Within r2SCAN, CrPt (space group Pmma, no. 51) (fixed VPt cell) is found to have a density of states within about 0.2 eV of the Fermi energy of 0.834 states/eV per atom, a Fermi-surface average of vF of 3.035 10⁵ m/s, a shear modulus (VRH average) of 108.7 GPa, an aggregate Young's modulus Y (VRH) of 278.6 GPa, an isotropic Poisson ratio (VRH) of 0.281 and a polycrystalline longitudinal sound velocity of 4.944 km s⁻¹.

Within AM05, Nb2C (space group P-3m1, no. 164) (+0.75% isotropic strain within the (10-10) plane) is found to have a density of states within about 0.2 eV of the Fermi energy of 0.426 states/eV per atom, a Fermi-surface average of vF of 3.664 10⁵ m/s, a strain energy Es of 0.228 meV/atom and an average in-plane stress (tensile positive) of 1.865 GPa.